Simulation summary

Sc8TaSbS4 [Amm2] by PET-MAD-S 1.6 (machine-learned potential) → shear modulus (Hill average) 43.47 GPa, Young's modulus (Hill average) 109.7 GPa, highest zone-centre vibration of the computed cell 348.2 cm⁻¹, Poisson's ratio (Hill average) 0.262, longitudinal speed of sound in a polycrystal 5.454 km/s, transverse speed of sound in a polycrystal 3.099 km/s
Y3PtGa3Sn2 (10-10) surface [P-62m], 12.5 Å film by SG4 (remark: doubtful) → density of states within about 0.2 eV of the Fermi level 0.392 states/eV per atom
LaSeO3F (0 0 1) surface [P21/m], 20.1 Å film by HISS → electron affinity 0.78 eV
Nb3TiC2Ge2 [P3m1], neutral Ti interstitial, 32-atom cell by vdW-DF3-opt2 → density of states within about 0.4 eV of the Fermi level 0.455 states/eV per atom
HfTi4MoN6 (1 1 0) surface [C2/m], 8.6 Å film by DFT (r2SCAN) → mean distance to the nearest neighbour 2.025 Å, distance between the film's outermost nuclei 7.679 Å, shortest distance between two atoms 1.922 Å
Ge5S2Se2Te [R3m] by DFT (PBEsol) (remark: doubtful: the gap is so narrow that the bands may be inverted) → hole mass (harmonic mean over directions) 0.382 m_e
Ta2NbGa2 [P4/mbm] by DFT (r2SCAN) → volume 16.5 Å³ per atom
FeCo5 [P-62m], (10-10) surface, 11.1 Å film by DFT (PBEsol) → mean distance to the nearest neighbour 2.388 Å, distance between the film's outermost nuclei 9.669 Å, shortest distance between two atoms 2.341 Å
Mg2PbMnO6 [R3], In substituting for Mg (site 1 of 2), 1 in 8 by DFT (r2SCAN) (remark: doubtful: the moment doesn't fit the electron count, so bands are partly filled on this k-mesh) → net spin moment of the cell 12.33 μB, largest spin moment on one atom 2.765 μB
V3CuAg [Fmm2] by DFT (r2SCAN) → volume 13.7 Å³ per atom
FeRhNi2 (1 0 0) surface [I4/mmm], 3.6 Å film by PBEsol+SOC → net magnetic moment 1.34 μB per atom
AgCu3, slab cut parallel to the (110) plane, about 8 Å thick ({100} on the underlying cubic axes), with Pt for the outermost Ag by HSE03 → computed band gap 0.00 eV